First-principles data

| Formula | Space group | Functional | Formation energy per atom [eV atom⁻¹] |
|---|---|---|---|
| Pb2IrO4 | P42/mbc | DFT-r2SCAN | -1.08 |